When a C atom (bonded to 3 H and Bi; one of 3 alike) of gaseous trimethylbismuth (BiMe3) (isolated molecule) is calculated with r2SCAN on r2SCAN+rVV10 geometries, the net Bader charge of the carbon atom in the ground state is -0.23 e and the net Bader charge of the core-ionized carbon atom, core-hole charge included is -1.17 e.

We ran r2SCAN on r2SCAN+rVV10 geometries on a C atom (in CH3; bonded to 3 H, and to 2 Mo of the surface) of reacted InMe3 (split into CH3In (on Mo) and 2 × CH3 (on Mo)) on Mo(110) with half a monolayer of O adsorbed at three-fold hollows in a (2×1) pattern (coverage 0.89 per nm²) (remark: other products may be lower) and found that its net Bader charge of the carbon atom in the ground state is -0.44 e, its net Bader charge of the core-ionized carbon atom, core-hole charge included is -1.26 e and its screening electrons gained by the adsorbate with the core hole (Bader count, which overstates charge transfer) is 0.66.

We ran r2SCAN on r2SCAN+rVV10 geometries on a C atom (bonded to H, C and S, and to O of the surface) of intact adsorbed thiophene on (0001) face of ruthenium with 25% of its hcp hollows filled by oxygen in a 2×2 superstructure (coverage 0.99 per nm²) (remark: partly dissociated, with a bond stretched by over 18%; a bond of the surface opens) and found that its net Bader charge of the carbon atom in the ground state is 0.71 e, its net Bader charge of the core-ionized carbon atom, core-hole charge included is -0.36 e and its screening electrons gained by the adsorbate with the core hole (Bader count, which overstates charge transfer) is 1.28.

We ran r2SCAN on r2SCAN+rVV10 geometries on a C atom (in C2H5; bonded to 2 H and C, and to In of the surface) of reacted ZnEt2 (split into C2H5Zn (on O) and C2H5 (on In)) on bare amorphous InGaZnO4 (coverage 0.86 per nm²) (remark: one small patch, and a learned potential made the glass; other products may be lower) and found that its net Bader charge of the carbon atom in the ground state is -0.31 e, its net Bader charge of the core-ionized carbon atom, core-hole charge included is -1.15 e and its screening electrons gained by the adsorbate with the core hole (Bader count, which overstates charge transfer) is 0.44.

We ran r2SCAN on r2SCAN+rVV10 geometries on a C atom (in C6H16NSi; bonded to 3 H and C; one of 4 alike) of reacted SiH3(NiPr2) (split into C6H16NSi (on O) and H (on Si)) on dried amorphous SiO2, with strained, exposed Si and 1.4 free OH per nm² (coverage 0.69 per nm²) (remark: one small patch, and a learned potential made the glass; the surface is metastable, as it has a lower form; other products may be lower) and found that its net Bader charge of the carbon atom in the ground state is -0.04 e, its net Bader charge of the core-ionized carbon atom, core-hole charge included is -1.11 e, its screening electrons gained by the adsorbate with the core hole (Bader count, which overstates charge transfer) is 0.06 and its range (max − min) of C 1s shifts over like atoms in the initial-state approximation is 0.24 eV.

We ran r2SCAN on r2SCAN+rVV10 geometries on a C atom (in C4O4W; bonded to O and W, and to Ir of the surface) of reacted W(CO)6 (split into C4O4W (on Ir and O) and 2 × CO (on Ir)) on Ir(111), with a quarter layer of O in fcc hollows (2×2) (coverage 0.98 per nm²) (remark: other products may be lower) and found that its net Bader charge of the carbon atom in the ground state is 0.77 e, its net Bader charge of the core-ionized carbon atom, core-hole charge included is 0.09 e and its screening electrons gained by the adsorbate with the core hole (Bader count, which overstates charge transfer) is 1.01.

We ran r2SCAN on r2SCAN+rVV10 geometries on a C atom (bonded to 2 C and O, and to Ti of the surface) of intact adsorbed acetylacetone (enol) on TiN(100) (clean surface) (coverage 0.86 per nm²) and found that its net Bader charge of the carbon atom in the ground state is 0.15 e, its net Bader charge of the core-ionized carbon atom, core-hole charge included is -0.64 e and its screening electrons gained by the adsorbate with the core hole (Bader count, which overstates charge transfer) is 0.58.

When a C atom (bonded to O and Cr, and to Si of the surface) of intact adsorbed Cr(CO)6 on bare Si(100), with buckled dimers (p(2×2)) (coverage 0.85 per nm²) is calculated with r2SCAN on r2SCAN+rVV10 geometries, the net Bader charge of the carbon atom in the ground state is -0.05 e.

We ran r2SCAN on r2SCAN+rVV10 geometries on a C atom (bonded to H and 2 C) of intact adsorbed hexafluoroacetylacetone (enol) on β-Si3N4(0001) surface with 6.0 NH2 and 6.0 NH groups per nm² (coverage 0.67 per nm²) (remark: at best metastable, as a reacted form is lower) and found that its net Bader charge of the carbon atom in the ground state is -0.06 e, its net Bader charge of the core-ionized carbon atom, core-hole charge included is -1.22 e and its screening electrons gained by the adsorbate with the core hole (Bader count, which overstates charge transfer) is 0.18.

When C substituting for In at the (111) coherent twin boundary in indium phosphide (InP) (F-43m) (a rotation twin, charge +1) is calculated with r2SCAN (VASP), the Q_Bader(C), site nearest the fault plane is -0.9 e, the closest carbon–phosphorus contact at the position nearest the plane of the fault is 1.991 Å, the off-site shift Δr(C) at the site closest to the fault is 0.02 Å, the Bader charge of C far from the fault is -0.9 e, the minimum C–P distance far from the fault plane is 1.987 Å and the off-center displacement of C far from the fault is 0.01 Å.

When a C atom (bonded to 3 H and In; one of 3 alike) of intact adsorbed InMe3 on bare Cu(111) (coverage 1.14 per nm²) is calculated with r2SCAN on r2SCAN+rVV10 geometries (remark: at best metastable, as a reacted form is lower), the net Bader charge of the carbon atom in the ground state is -0.43 e, the net Bader charge of the core-ionized carbon atom, core-hole charge included is -1.22 e and the screening electrons gained by the adsorbate with the core hole (Bader count, which overstates charge transfer) is 0.47.

We ran r2SCAN on r2SCAN+rVV10 geometries on a C atom (bonded to 3 F and C; one of 2 alike) of intact adsorbed hexafluoroacetylacetone (enol) on bare (0001) surface of α-Al2O3 (coverage 0.73 per nm²) (remark: at best metastable, as a reacted form is lower; a bond of the surface opens) and found that its net Bader charge of the carbon atom in the ground state is 1.76 e and its range (max − min) of C 1s shifts over like atoms in the initial-state approximation is 0.18 eV.

When an O interstitial neighboring a F interstitial in 4H-SiC (P6_3mc) (4H polytype, charge +1, on the C site with 4 Si at 1.88 to 1.90 Å) is calculated with r²SCAN, the QTAIM charge of a single C atom 1.0 Å away from the defect centre is -0.26 e, the QTAIM charge of a single Si atom 1.6 Å away from the defect centre is 2.82 e, the average Bader charge of 2 Si atoms 2.4 Å from the defect center is 2.75 e, the average Bader charge of 2 C atoms 2.5 Å from the defect center is -2.69 e, the QTAIM charge of a single Si atom 2.7 Å away from the defect centre is 2.83 e and the average Bader charge of 3 C atoms 3.0 Å from the defect center is -2.70 e.

We ran r2SCAN on r2SCAN+rVV10 geometries on a C atom (bonded to 3 H and C; one of 2 alike) of intact adsorbed acetone on hydroxylated monoclinic HfO2(-111) surface (2.3 terminal OH/nm², 2.3 bridging OH/nm²) (coverage 0.76 per nm²) (remark: a bond of the surface opens) and found that its net Bader charge of the carbon atom in the ground state is 0.04 e, its net Bader charge of the core-ionized carbon atom, core-hole charge included is -1.11 e, its screening electrons gained by the adsorbate with the core hole (Bader count, which overstates charge transfer) is 0.17 and its range (max − min) of C 1s shifts over like atoms in the initial-state approximation is 0.21 eV.

When a C atom (in C5H13AlO; bonded to H, O and 2 C) of reacted AlMe2(OiPr) (inserted into a surface Ge-Si bond) on H/Si0.5Ge0.5(100)-(2×1) with two H per dimer, one on each atom (coverage 0.82 per nm²) is calculated with r2SCAN on r2SCAN+rVV10 geometries (remark: one random arrangement of the alloy; other products may be lower; less sure, as electrons probably drifted into a level that the hole pulls down), the net Bader charge of the core-ionized carbon atom, core-hole charge included is -0.63 e and the screening electrons gained by the adsorbate with the core hole (Bader count, which overstates charge transfer) is 0.22.

We ran r2SCAN on r2SCAN+rVV10 geometries on a C atom (in C12H13Ru; bonded to H, 2 C and Ru; one of 5 alike) of reacted (benzene)(1,3-cyclohexadiene)ruthenium (split into C12H13Ru (on Al and Ru) and H (on Ru)) on RuAl(110) (clean surface) (coverage 1.00 per nm²) (remark: other products may be lower) and found that its net Bader charge of the carbon atom in the ground state is -0.15 e, its net Bader charge of the core-ionized carbon atom, core-hole charge included is -1.22 e, its screening electrons gained by the adsorbate with the core hole (Bader count, which overstates charge transfer) is 0.82 and its range (max − min) of C 1s shifts over like atoms in the initial-state approximation is 0.18 eV.

We ran r2SCAN on r2SCAN+rVV10 geometries on a C atom (bonded to 3 H and Al; one of 2 alike) of intact adsorbed AlMe2(OiPr) on AlN(0001) with 75% NH2 and 25% NH3 on the top-layer Al sites (coverage 1.00 per nm²) (remark: the slab has an unscreened polarization field) and found that its net Bader charge of the carbon atom in the ground state is -0.69 e, its net Bader charge of the core-ionized carbon atom, core-hole charge included is -1.34 e and its screening electrons gained by the adsorbate with the core hole (Bader count, which overstates charge transfer) is 0.09.